Computed values

Task: estimate the r2SCAN+rVV10 shifted to the HSE06 gap result for RbTlZrS3 [P21/m].
Answer: principal refractive index at 589 nm (5° from a) 2.65, refractive index at 589 nm for light polarized nearly perpendicular to the ab plane 2.95 and refractive index nb at 589 nm 2.96

Task: estimate the r2SCAN+rVV10 shifted to the HSE06 gap result for Ba₃ClInS₄ [I4/mcm].
Answer: ordinary refractive index at 589 nm 2.23 and refractive index at 589 nm for light polarized along c 2.29